First-principles data

At the DFT (r2SCAN) level, Sc2FeGa in P4/mmm shows a 4p-projected electron count per Ga site in the occupied bands of 2.5 and an occupied Ga 4p band center relative to the Fermi level of -2.22 eV.

At the r²SCAN+rVV10 level, C32H30Ag2N4O8 in P-1 shows a 2p-projected electron count per N site in the occupied bands of 3.4, an occupied N 2p band centre relative to the VBM of -5.10 eV, a 1s-projected electron count per H site in the occupied bands of 0.6 and an occupied H 1s band centre relative to the VBM of -6.57 eV.

According to DFT (r2SCAN), ordered ScGe0.5Si0.5 in P21/m has a 3p-projected electron count per Si site in the occupied bands of 3.1 and an occupied Si 3p band center relative to the Fermi level of -3.16 eV.

At the r²SCAN+rVV10 level, C13H8Cl2N6O2 in P-1 shows a 2p-projected electron count per N site in the occupied bands of 2.9, an occupied N 2p band centre relative to the VBM of -5.28 eV, a 3p-projected electron count per Cl site in the occupied bands of 5.0 and an occupied Cl 3p band centre relative to the VBM of -3.18 eV.

According to DFT (r2SCAN), Ti4GeC2As in P-6m2 has a 3d-projected electron count per Ti site in the occupied bands of 2.8, an occupied Ti 3d band center relative to the Fermi level of -2.62 eV, a 4s-projected electron count per Ge site in the occupied bands of 1.5, an occupied Ge 4s band center relative to the Fermi level of -8.65 eV, a 4p-projected electron count per Ge site in the occupied bands of 2.9 and an occupied Ge 4p band center relative to the Fermi level of -3.00 eV.

According to DFT (r2SCAN), Sr2AgAl3 in Cm has a 4d-projected electron count per Ag site in the occupied bands of 9.8, an occupied Ag 4d band center relative to the Fermi level of -5.03 eV, a 3p-projected electron count per Al site in the occupied bands of 2.7 and an occupied Al 3p band center relative to the Fermi level of -2.08 eV.

At the DFT (r2SCAN) level, Tl2Mo2O7 in P-1 shows a 2p-projected electron count per O site in the occupied bands of 4.7 and an occupied O 2p band centre relative to the VBM of -2.61 eV.

At the DFT (r2SCAN) level, Ti8CrGa2 in Immm shows a 3d-projected electron count per Ti site in the occupied bands of 2.9, an occupied Ti 3d band center relative to the Fermi level of -1.36 eV, a 3d-projected electron count per Cr site in the occupied bands of 5.3, an occupied Cr 3d band center relative to the Fermi level of -1.75 eV, a 4s-projected electron count per Ga site in the occupied bands of 1.2 and an occupied Ga 4s band center relative to the Fermi level of -6.86 eV.

At the DFT (r2SCAN) level, Mo3CrB4 in Amm2 shows a 4d-projected electron count per Mo site in the occupied bands of 5.1, an occupied Mo 4d band center relative to the Fermi level of -3.73 eV, a 3d-projected electron count per Cr site in the occupied bands of 5.0, an occupied Cr 3d band center relative to the Fermi level of -2.41 eV, a 2p-projected electron count per B site in the occupied bands of 2.5 and an occupied B 2p band center relative to the Fermi level of -5.23 eV.

At the r²SCAN+U level, Y2BiPuO8 in Cmmm shows a 6d-projected electron count per Pu site in the occupied bands of 1.4, an occupied Pu 6d band centre relative to the VBM of -3.20 eV, a 5f-projected electron count per Pu site in the occupied bands of 4.7, an occupied Pu 5f band centre relative to the VBM of -1.49 eV, a 2p-projected electron count per O site in the occupied bands of 4.8 and an occupied O 2p band centre relative to the VBM of -2.05 eV.

At the r²SCAN+rVV10 level, CsLaCdTe3 in Cmcm shows a 5p-projected electron count per Cs site in the occupied bands of 6.0, an occupied Cs 5p band centre relative to the VBM of -8.18 eV, a 5d-projected electron count per La site in the occupied bands of 1.9, a 4f-projected electron count per La site in the occupied bands of 0.2, an occupied La 4f band centre relative to the VBM of -0.77 eV and a 4d-projected electron count per Cd site in the occupied bands of 10.

According to r²SCAN+U, CaNi2PaO6 in P21 has a 3d-projected electron count per Ni site in the occupied bands of 8.1, an occupied Ni 3d band centre relative to the VBM of -3.29 eV, a 6d-projected electron count per Pa site in the occupied bands of 1.6, an occupied Pa 6d band centre relative to the VBM of -3.74 eV, a 5f-projected electron count per Pa site in the occupied bands of 1.5 and an occupied Pa 5f band centre relative to the VBM of -2.18 eV.

At the DFT (r2SCAN) level, Al23B50 in P-1 shows a 3p-projected electron count per Al site in the occupied bands of 1.4, an occupied Al 3p band center relative to the Fermi level of -8.33 eV, a 2p-projected electron count per B site in the occupied bands of 2.7 and an occupied B 2p band center relative to the Fermi level of -5.69 eV.

At the DFT (r2SCAN) level, Sc4Pt3Sn in R-3m shows a 5p-projected electron count per Sn site in the occupied bands of 3.2 and an occupied Sn 5p band center relative to the Fermi level of -3.28 eV.

According to DFT (r2SCAN), Sr2Cu3AuSn4 in P-4m2 has a 5p-projected electron count per Sn site in the occupied bands of 3.3 and an occupied Sn 5p band center relative to the Fermi level of -2.72 eV.

According to DFT (r2SCAN), BaNdZn3GaO7 in P63mc has a 4s-projected electron count per Ga site in the occupied bands of 0.5, an occupied Ga 4s band centre relative to the VBM of -5.65 eV, a 4p-projected electron count per Ga site in the occupied bands of 0.8, an occupied Ga 4p band centre relative to the VBM of -3.59 eV, a 2p-projected electron count per O site in the occupied bands of 5.2 and an occupied O 2p band centre relative to the VBM of -2.21 eV.

According to DFT (r2SCAN), ZrTcSb in I4/mmm has a 5p-projected electron count per Sb site in the occupied bands of 3.6 and an occupied Sb 5p band center relative to the Fermi level of -4.11 eV.

At the r²SCAN+U level, Co3TeO8 in P1 shows a 2p-projected electron count per O site in the occupied bands of 4.9 and an occupied O 2p band centre relative to the VBM of -3.85 eV.

According to DFT (r2SCAN), Li3Ta3TeO12 in P1 has a 5d-projected electron count per Ta site in the occupied bands of 2.3, an occupied Ta 5d band centre relative to the VBM of -3.46 eV, a 5s-projected electron count per Te site in the occupied bands of 0.7, an occupied Te 5s band centre relative to the VBM of -9.50 eV, a 5p-projected electron count per Te site in the occupied bands of 1.2 and an occupied Te 5p band centre relative to the VBM of -5.59 eV.

At the r²SCAN+rVV10 level, Cs3GeSe3 in C2/m shows a 5p-projected electron count per Cs site in the occupied bands of 6.0, an occupied Cs 5p band centre relative to the VBM of -8.28 eV, a 4s-projected electron count per Ge site in the occupied bands of 1.3, an occupied Ge 4s band centre relative to the VBM of -8.66 eV, a 4p-projected electron count per Ge site in the occupied bands of 2.3 and a 4p-projected electron count per Se site in the occupied bands of 5.0.

According to DFT (r2SCAN), CrRhAs in P-62m has a 3d-projected electron count per Cr site in the occupied bands of 5.0, an occupied Cr 3d band center relative to the Fermi level of -1.92 eV, a 4d-projected electron count per Rh site in the occupied bands of 8.3, an occupied Rh 4d band center relative to the Fermi level of -3.05 eV, a 4s-projected electron count per As site in the occupied bands of 1.5 and an occupied As 4s band center relative to the Fermi level of -12.54 eV.

At the r²SCAN+U level, Cd2PuO5 in Cmcm shows a 4d-projected electron count per Cd site in the occupied bands of 9.9, an occupied Cd 4d band centre relative to the VBM of -6.88 eV, a 6d-projected electron count per Pu site in the occupied bands of 1.6, an occupied Pu 6d band centre relative to the VBM of -3.64 eV, a 5f-projected electron count per Pu site in the occupied bands of 4.7 and an occupied Pu 5f band centre relative to the VBM of -2.01 eV.

At the DFT (r2SCAN) level, Nb3In in P4/mmm shows a 4d-projected electron count per Nb site in the occupied bands of 4.2, an occupied Nb 4d band center relative to the Fermi level of -1.82 eV, a 5s-projected electron count per In site in the occupied bands of 1.0, an occupied In 5s band center relative to the Fermi level of -6.62 eV, a 5p-projected electron count per In site in the occupied bands of 2.4 and an occupied In 5p band center relative to the Fermi level of -2.62 eV.

According to DFT (r2SCAN), CeAgAsO in P4/nmm has a 5d-projected electron count per Ce site in the occupied bands of 1.6, an occupied Ce 5d band center relative to the Fermi level of -4.47 eV, a 4f-projected electron count per Ce site in the occupied bands of 1.1, an occupied Ce 4f band center relative to the Fermi level of -1.66 eV, a 4d-projected electron count per Ag site in the occupied bands of 9.8 and an occupied Ag 4d band center relative to the Fermi level of -4.93 eV.